DFT results

At the r²SCAN level, cubic Li7Au3Bi6 in I-43d, cubic shows a D_calc of 8.88 g/cm³, an energy above the convex hull of competing phases of 141 meV atom⁻¹, an energy of cohesion of 2.48 eV per atom and a density of states at the Fermi level of 0.40 per eV per atom.